With r2SCAN+rVV10, we obtain for the Ca₂LaGeN(110) surface (P4/mmm) an ionisation energy of 2.01 eV. Calculations on the (100) surface of KNbO3 (Amm2) with r2SCAN+rVV10 yield an ionisation energy of 4.88 eV. Calculations on the defect stannite ZnGa₂Se₄(103) surface (I-42m) with DFT-r2SCAN yield an ionisation energy of 6.33 eV. With DFT-r2SCAN, we obtain for the BaLu₂O₄(130) surface (Cmcm) an ionisation energy of 4.08 eV.